Calculated properties

r²SCAN predicts that Al2Bi2CaO7 in R32 has a mean Bader basin volume (Ca) of 13.0 Å³, a mean Bader basin volume (Al) of 3.5 Å³, a mean Bader basin volume (Bi) of 23.1 Å³ and a mean Bader basin volume (O) of 17.3 Å³.
r²SCAN gives La2Rh4CuGa3 in P-4m2 a mean Bader charge (La) of 1.62 e, a mean Bader charge (Rh) of -0.94 e, a mean Bader charge (Cu) of -0.08 e and a mean Bader charge (Ga) of 0.20 e.
r²SCAN predicts that In2Pt2Ce in P21/m has a sizes of spin moments (with spin-orbit coupling, Ce) of 0.87 μB.
r2SCAN+U gives CrScTeO6 in P-31c a Curie Weiss temperature of -37 K.